First-principles data

Crystal & Symmetry & Case & Theory & Volume strain ε$_{V}$ [%] \\
\hline
Sc$_{2}$InHf$_{2}$N$_{5}$ & R-3m, No. 166 & at 6 gigapascals & GGA-PBE & -3.848 \\
Nb2Ta3Ru3 & R-3m & at 6 GPa & GGA-PBE & -2.722 \\